First-principles data

Q: What does HSE give for a monoclinic Pb₄Zr₃TiO₁₂(010) slab (Cm) (outermost layer half a plane of Pb₂Zr₂O₂, subsurface O, from the bulk band edges)?
A: The E_vac − E_VBM is 5.45 eV.

Task: estimate the r²SCAN+U result for an orthorhombic BaMnF₄(100) slab (Cmc2₁) (outermost layer BaMnF₄, subsurface BaMnF₄, from the bulk band edges).
Answer: E_vac − E_VBM 4.81 eV

Q: What does r²SCAN give for a monoclinic CsNdP₄O₁₂(101̄) slab (P2₁) (outermost layer half a plane of O, subsurface 2 O, half a plane of O and NdP, from the bulk band edges) (remark: 4f levels left out)?
A: The E_vac − E_VBM is 8.21 eV.

Q: What does r²SCAN+rVV10 give for a triclinic BaCu₂SnSeS₃(110) slab (P1) (outermost layer S, subsurface S and Cu, from the bulk band edges)?
A: The E_vac − E_VBM is 5.36 eV.

Task: estimate the HSE result for the (001) surface of Cu4CdZnSn2S8 (P-42m) (ending in half a plane of Cu over 2 S and ZnSn, from the bulk band edges).
Answer: E_vac − E_VBM 5.51 eV

Q: What does HSE give for a tetragonal AuInSe₂(103) slab (I4̄2m) (outermost layer Se, subsurface In, from the bulk band edges)?
A: The E_vac − E_VBM is 6.33 eV.

Task: estimate the HSE result for a rhombohedral Ba₆Ni₅O₁₅(101̄1) slab (R32) (outermost layer O, subsurface BaO, from the bulk band edges).
Answer: E_vac − E_VBM 5.10 eV

Task: estimate the HSE result for a tetragonal SrZnSbF(102) slab (P4/nmm) (outermost layer ZnF, subsurface Sb, from the bulk band edges).
Answer: E_vac − E_VBM 3.74 eV

Q: What does HSE give for a trigonal BaMg₂Sb₂(0001) slab (P3̄m1) (outermost layer half a plane of Ba, subsurface Sb, from the bulk band edges) (remark: The ionisation energy lies outside the usual range, so it may be wrong)?
A: The E_vac − E_VBM is 1.79 eV.

Q: What does r²SCAN give for a tetragonal PrZnSbO(101) slab (P4/nmm) (outermost layer Pr, subsurface ZnO, from the bulk band edges) (remark: 4f levels left out)?
A: The E_vac − E_VBM is 2.88 eV.

Q: What does r²SCAN give for a cubic Ge₃N₄(310) slab (I4̄3d) (outermost layer 2 Ge, subsurface N, from the bulk band edges)?
A: The E_vac − E_VBM is 6.14 eV.

Q: What does HSE give for an orthorhombic MgGaF₅(010) slab (C222₁) (outermost layer 2 F, subsurface Mg, from the bulk band edges)?
A: The E_vac − E_VBM is 9.42 eV.

Q: What does HSE give for a rhombohedral BaGe₇P₁₂(022̄1) slab (R3̄) (outermost layer P, subsurface P, from the bulk band edges)?
A: The E_vac − E_VBM is 5.27 eV.

Q: What does r²SCAN give for the (010) surface of AgB3O5 (Pna21) (ending in BO over O, from the bulk band edges)?
A: The E_vac − E_VBM is 6.66 eV.

Q: What does r²SCAN give for a monoclinic RbCrO₃Cl(001) slab (P2₁/c) (outermost layer O, subsurface RbCrCl, from the bulk band edges)?
A: The E_vac − E_VBM is 7.68 eV.

Task: estimate the r²SCAN+rVV10 result for the (010) surface of NpI3 (Cmcm) (ending in I over 2 I, from the bulk band edges).
Answer: E_vac − E_VBM 5.66 eV

Task: estimate the HSE result for a monoclinic Pb₂As₃O₆Br(102) slab (P2₁/m) (outermost layer Pb, subsurface O, from the bulk band edges).
Answer: E_vac − E_VBM 6.09 eV

Task: estimate the HSE result for a triclinic Mn₃Nb(PO₄)₄(101) slab (P1) (outermost layer O, subsurface O and O, from the bulk band edges).
Answer: E_vac − E_VBM 7.79 eV

Q: What does r²SCAN give for a monoclinic PbBiVO₅(111̄) slab (C2/m) (outermost layer Pb, subsurface O, from the bulk band edges)?
A: The E_vac − E_VBM is 5.16 eV.

Q: What does HSE give for a tetragonal LaMnSbO(101) slab (P4/nmm) (outermost layer Sb, subsurface MnO, from the bulk band edges)?
A: The E_vac − E_VBM is 4.93 eV.

Task: estimate the r²SCAN result for a tetragonal Cu₂GaBS₄(101) slab (I4̄) (outermost layer Cu, subsurface S, from the bulk band edges).
Answer: E_vac − E_VBM 5.26 eV

Q: What does r²SCAN give for the (110) surface of zinc-blende GeSi (F-43m) (ending in GeSi over GeSi, from the bulk band edges)?
A: The E_vac − E_VBM is 5.00 eV.

Task: estimate the r²SCAN result for a (100) slab of clinosafflorite (CoAs₂) (outermost layer As, subsurface Co, from the bulk band edges).
Answer: E_vac − E_VBM 4.90 eV

Task: estimate the r²SCAN result for a tetragonal Ba₃SrTi₄O₁₂(110) slab (I4mm) (outermost layer half a plane of O, subsurface BaSrTi₂O₂, from the bulk band edges).
Answer: E_vac − E_VBM 6.15 eV